DFT results

According to hybrid DFT (HSE06), LuTaSe4 [P2/c] has a mean distance from Ta to its 6 nearest neighbours of 2.567 Å.